DFT results

the third transition state in the aqueous cleavage of the Si-O bond of SiH(OH)2-OSiH3 (a cluster model of hydrogen silsesquioxane) by water (helped by H3PO4), 3 further explicit waters, etchant at 1 mol/L, associative path; at this point: Si-O breaks and H transfer by B3LYP-D4/C-PCM -> Si–O distance to the leaving group 1.936 Å, imaginary frequency magnitude 546 cm-1
the reaction CH2NH2* → CH2* + NH2* on Al-terminated Al3Ta(110) by rev-vdW-DF2 -> length of the breaking C-N bond in the transition state 2.39 Å, rigid-slab imaginary frequency at the first-order saddle point, given as a positive number 306 cm-1, Bader charge on the adsorbate in the transition state (net) -1.35 e, zero-point energy contribution to the forward activation barrier -0.17 eV
rhodium aluminide (RhAl) in Pm-3m, No. 221, randomly distributed Rh vacancies, c = 6.1/100 per lattice site, or 12% relative to Rh sites only by r2SCAN on PBEsol geometries -> approx. Rh share of PDOS(E_F) 92 %, approx. Al share of PDOS(E_F) 8 %
gaseous Ga(OH)3⁺, doublet, cation of: trihydroxogallium by ωB97X-D3(BJ) -> zero point energy (ZPE) 1.073 eV, lowest vibrational frequency in the harmonic approximation 109 cm-1, harmonic wavenumber of the highest-frequency mode 3846 cm-1